[rev-vdW-DF2] H* on Ru(0001) with 3.9 pre-adsorbed N* per nm², surface cell area 1.02 nm² (remark: this method missed its lab check on clean surfaces; the search may have missed a lower arrangement of the layer): E_form (ref. H2(g)) = -0.47 eV, adsorption energy difference from the bare surface (positive if weaker) = 0.15 eV
[detailed balance with unit sticking on optB88-vdW//rev-vdW-DF2] SiBr2(CH3)2* on Mo(110) (remark: the same calculation in rev-vdW-DF2 missed its lab check on binding energies): log₁₀ of the desorption rate coefficient in s⁻¹ at 200 °C = 6.4, log₁₀ of the desorption rate coefficient in s⁻¹ at 300 °C = 8.1, log₁₀ of the desorption rate coefficient in s⁻¹ at 400 °C = 9.3
[r2SCAN+rVV10] O2 on the clean bixbyite Y2O3(111) surface, undissociated, 0.52 molecules/nm²: min. d(O–Y), adsorbate O to surface Y = 2.71 Å, largest change in O-O bond length on adsorption = 0.021 Å
[ωB97M-V//ωB97X-D3(BJ)] gas-phase silylation reaction MoF6 + SiHCl3 → Mo(SiCl3)F5 + HF (remark: not checked against measurements): enthalpy change of the reaction at 298 K = 80.7 kJ/mol, free enthalpy of reaction ΔrG at 100 °C and 1 bar = 83.4 kJ/mol, free enthalpy of reaction ΔrG at 200 °C and 1 bar = 84.8 kJ/mol, free enthalpy of reaction ΔrG at 300 °C and 1 bar = 86.2 kJ/mol, free enthalpy of reaction ΔrG at 400 °C and 1 bar = 87.6 kJ/mol
[B3LYP-D4/C-PCM with no outer waters] [Au(C3H3O4)(OH)(H2O)2]⁺(aq), square planar, singlet, ligand bound by 1 carboxyl O, protonated at carboxyl O; ligand, in any protonation state: malonate: harmonic wavenumber of the highest-frequency mode = 3737 cm⁻¹
[r2SCAN+rVV10] NaCl-type GaN with 33.3% Zn and 16.7% Ta substitution on the cation sublattice, zero stress, one Ga24Zn16Ta8N48 special quasirandom structure (SQS) (remark: this method missed its lab check): energy difference from the wurtzite phase, E − E_wurtzite = 459.3 meV per formula unit
[r2SCAN-D4//ωB97X-D3(BJ)] the gas-phase ion-pair formation e⁻ + AlH2(OH) → AlH(OH)⁺ + H⁻ + e⁻ (remark: not checked against measurements): thermochemical onset at 0 K = 9.96 eV
[RPBE//r2SCAN+rVV10] Cl-covered Si(001)-2×1, reaction Ge2H6(g) + Cl* → GeH3* + GeH3Cl(g) (exchange with a surface group; the two bonds swap partners) at a surface Ge atom next to Ge, 2.36 nm² cell (remark: not checked against measurements; includes a rearrangement after desorption): Ea,overall incl. desorption (largest energy increase from any state to a later one) = 3.06 eV
[ωB97M-V/SMD//B3LYP-D4] OH⁻-mediated Ge–Si bond scission in the SiGe model cluster GeH(SiH3)F-SiH3 in water, 3 additional explicit water molecules, 1 M etchant, associative mechanism (remark: this method missed its lab check): free energy of the pre-reaction complex with respect to the isolated reactants at 25 °C = 32.3 kJ/mol, Gibbs free energy at 25 °C of adduct intermediate Int1 referenced to the infinitely separated reactants = -10.9 kJ/mol, ΔG(IM2) relative to isolated reactants (bond cleaved, new group on central atom, T = 25 °C) = 82.1 kJ/mol, relative Gibbs energy of the third transition state (hydrogen transfer, 25 °C, separated reactants = 0) = 88.3 kJ/mol, Gibbs free energy of the product complex relative to the separated reactants at 25 °C = -32.1 kJ/mol
[r2SCAN+rVV10] mono-H-terminated Si(111), one H per top-layer Si, etch step (*Si)3SiH + H2O2(g) → (*Si)3Si(OH) + H2O(g) (H2O2 replacing H), 1.15 nm² surface cell: change in zero-point energy from the separated reactants to the separated products = 0.02 eV
[rev-vdW-DF2] hydroxylated β-Ga2O3(010), with 5.8 terminal OH and 5.8 bridging OH per nm², band of the bend of OH bonded to Ga (mixed with the bend of OH bonded to two Ga; the 4th highest in wavenumber of 4 such; 2 modes per cell), 1.4 nm² cell (remark: such values missed their lab check in r2SCAN+rVV10): harmonic vibrational frequency (intensity-weighted average) = 779 cm⁻¹
[rev-vdW-DF2] splitting of surface-bound Mo(NH3)F6 into surface-bound Mo(NH2)F6 and one hydrogen adatom on the (001) face of beta-Mo2N terminated by molybdenum and nitrogen (remark: this method missed its lab check; the barrier may be too low, as DFT didn't follow the whole path): Ea from the adsorbed reactant = 1.77 eV
[r2SCAN+rVV10 on rescaled PBEsol geometries] cobalt disilicide (335) surface, structure: fluorite (C1), reconstruction: none, vicinal to: (111), terrace termination: full Si-Co-Si layer, edge termination: second lowest in PBEsol energy at mid-range μ, least coordinated atom: Si (CN 5), composition: stoichiometric (remark: not checked against measurements): γ_surf = 2.31 J/m2
[PBEsol] supported Ti_5 cluster on a single layer of WS2, adsorption only, no surface reaction (remark: the same calculation in r2SCAN+rVV10 missed its lab check; rests on an intact structure that is metastable against reacting with the surface): energy of the heaped or upright form less the flat-lying form = 0.37 eV
[LAK on r2SCAN geometries] a-InGaZnO4 obtained at a quenching rate of 3 K ps⁻¹, Zn atom (bonded to 4 O; 2.91 Å from the defect) (the higher in coupling of 2 such) at an O vacancy holding one H (charge -1; as H on metal; the missing O was bonded to 2 In and 1 Zn; nearest metals Zn at 1.4 Å, Ga at 1.5 Å, In at 2.4 Å, Zn at 2.9 Å and Zn at 3.5 Å) (remark: such values missed their lab check; a learned potential made the glass; metals trap two of the electrons, and in HSE06 such forms are almost never as stable as charge +1): ⁶⁷Zn quadrupolar coupling constant C_Q = 28.1 MHz
[LDA] O-deficient orthorhombic Pca2_1 Hf0.75Zr0.25O2 with uncompensated vacancies on 6.25% of the O sites, mechanically free, single Hf24Zr8O60 SQS, monodomain, long axis as 1, polarization as 3, sign of P taken from the fluorite reference (remark: not checked against measurements): piezoelectric coefficient d33 = -5.4 pm/V, piezoelectric coefficient d31 = 0.3 pm/V, piezoelectric coefficient d32 = -1.8 pm/V, piezoelectric coefficient d15 = -0.4 pm/V, piezoelectric coefficient d24 = 7.9 pm/V, film piezoelectric modulus d33,f under substrate clamping, along c = -5.99 pm/V
[r2SCAN] H_i in a-In-Ga-Zn-O (In:Ga:Zn = 1:3:6), two H–Zn bonds (1.57 Å, 1.84 Å), first O neighbour of H at 2.30 Å, defect in the -1 charge state (remark: a learned potential made the glass; this method's wavenumbers just missed their lab check): harmonic ν_max of H = 1707 cm⁻¹, net Bader charge of H = -0.38 e
[PBEsol + non-self-consistent spin-orbit coupling on rescaled r2SCAN geometries] Ir (Fm-3m), free-standing 1.24 nm diameter [110] nanowire, 23 atoms per repeat, 300 K, current along the wire (remark: not checked against measurements; functionals differ widely on its moments; its moments gain little, and may vanish with more k-points): G_ball = 22.6 G₀, area-specific ballistic conductance G_bal/A = 1.47 ×10¹⁵ S/m², ratio of ballistic conductance per cross-sectional area to that of the bulk = 0.755, σ/σ_bulk (same constant τ) = 0.376
[r2SCAN+rVV10] isolated slab of 7 cation layers cleaved from bulk rutile TiO2 (P42/mnm) along the (001) plane, clean slab (remark: not checked against measurements): average cation Bader charge in cation layer 1 from the surface (averaged over both surfaces) = 2.22 e, average cation Bader charge in cation layer 2 from the surface (averaged over both surfaces) = 2.34 e, average cation Bader charge in cation layer 3 from the surface (averaged over both surfaces) = 2.32 e, average cation Bader charge in cation layer 4 from the surface (averaged over both surfaces) = 2.34 e
[HSE06] diamond (carbon), substitutional N dopant next to interstitial C, most favourable atomic arrangement for each defect charge: lowest principal value of the force dipole tensor at defect charge q = 0 (positive when it dilates the crystal) = 11.8 eV, intermediate eigenvalue of the elastic dipole tensor in charge state 0 (positive for lattice expansion) = 13.8 eV, highest principal component of the elastic dipole tensor, P_max (charge state 0, positive for expansion of the host) = 59.7 eV
[HSE06 (partly with r2SCAN force constants) + T-matrix and Boltzmann transport] monoclinic hafnium dioxide, V_Hf, q = -4, defect density 1×10²⁰ cm⁻³, without phonon-carrier scattering, orientational average (remark: the same calculation in r2SCAN missed its lab check on dopants that give free carriers; the defect's scattering is probably a little low; the change in the bonds probably reaches beyond the atoms calculated; the host's anharmonic force constants fit less well than usual; a lower structure may have been missed; this charge state may not be the stable one): lattice thermal conductivity κL at 200 K = 11.3 W/m-K, lattice thermal conductivity κL at 400 K = 6.89 W/m-K, lattice thermal conductivity κL at 600 K = 5.13 W/m-K
[HSE06 on r2SCAN geometries] amorphous multicomponent oxide with In, Ga and Zn cations in a mole ratio of 4:2:3, Zn atom (bonded to 4 O at 1.89 to 2.10 Å), sample 3, generated by quenching, no defect introduced (remark: such values missed their lab check; a learned potential made the glass): ⁶⁷Zn quadrupolar coupling constant C_Q = -26.8 MHz
[PBEsol (partly with r2SCAN force constants) + T-matrix and Boltzmann transport] boron nitride (F-43m, cubic), Zn in an interstitial position, +2 charge state, 1 × 10²⁰ defects per cm³, excluding phonon scattering by free carriers (remark: the same calculation in r2SCAN missed its lab check on dopants that give free carriers; the defect's scattering is probably a little low; from a small supercell, whose images affect the defect strongly): average phonon-defect scattering rate at 3 THz due to force-constant changes only = 0.25 ns⁻¹, average phonon-defect scattering rate at 4 THz due to force-constant changes only = 0.81 ns⁻¹, average phonon-defect scattering rate at 6 THz due to force-constant changes only = 4.4 ns⁻¹, average phonon-defect scattering rate at 8 THz due to force-constant changes only = 17 ns⁻¹, average phonon-defect scattering rate at 12 THz due to force-constant changes only = 140 ns⁻¹, average phonon-defect scattering rate at 16 THz due to force-constant changes only = 190 ns⁻¹
[CCSD(T)//ωB97X-D3(BJ)] gaseous SnHI3, name: hydridotriiodotin (remark: not checked against measurements): IP_vert = 9.54 eV, adiabatic ionization potential = 9.18 eV, electron affinity E(optimized neutral) − E(optimized anion) = 2.22 eV